compound  system  functional  transition-state interatomic distance of the Ga–As bond made in the reaction [angstrom]  transition-state interatomic distance of the C–As bond made in the reaction [angstrom]  d(Ga–C) at the TS (bond cleaved) [angstrom]  lower bound on the size of the imaginary frequency along the reaction coordinate at the TS [1/cm]
clean GaAs(111)B(2×2) slab  reaction Ga(C2H5)3(g) → Ga(C2H5)2* + C2H5* (dissociative adsorption) at two atoms of one trimer (bare As and bare As), in-plane supercell area 1.66 nm²  r²SCAN+rVV10  2.60  2.39  2.36  141